the reaction MoF5* + SiH3* → MoF4* + SiH3F* on Si-terminated Mo3Si(110) / rev-vdW-DF2 / Mo-F distance in the transition state (breaking bond) 2.70 Å / F-Si distance in the transition state (forming bond) 2.06 Å / magnitude of the transition state's imaginary frequency (rigid slab) 231 cm-1 / net Bader charge on the adsorbate in the transition state -2.26 e / zero-point correction to the forward barrier 0.00 eV
splitting of surface-bound MoNF into surface-bound MoN and one fluorine adatom on the (001) face of beta-Mo2N terminated by molybdenum and nitrogen / rev-vdW-DF2 / Mo-F distance in the transition state (breaking bond) 2.85 Å / magnitude of the transition state's imaginary frequency (rigid slab) 54 cm-1 / net Bader charge on the adsorbate in the transition state -1.17 e / zero-point correction to the forward barrier -0.04 eV
dissociation of adsorbed MoF4 into adsorbed MoF3 and F on Mo(321) / rev-vdW-DF2 / Mo-F distance in the transition state (breaking bond) 2.57 Å / magnitude of the transition state's imaginary frequency (rigid slab) 109 cm-1 / net Bader charge on the adsorbate in the transition state -1.65 e / zero-point correction to the forward barrier -0.02 eV